DFT results

[rev-vdW-DF2] MoO(OH)Cl2* dissociation into MoOCl2* and OH* on Mo(110) (remark: this method puts whole depositions too far uphill): reaction energy (each species adsorbed separately) = -0.25 eV